DFT results

r2SCAN+SOC run on LaRu2Ge2 (space group I4/mmm) finished: volume = 18.8 Å³ per atom
OFR2 run on LaCo2 (space group Fd-3m), substitutional Rh on the Co site, 6.25% Rh-doped finished: density of states within about 0.4 eV of the Fermi level = 1.006 states/eV per atom, spin polarisation near the Fermi level = -42.53 %, net spin moment of the cell = 9.611 μB, largest spin moment on one atom = 0.841 μB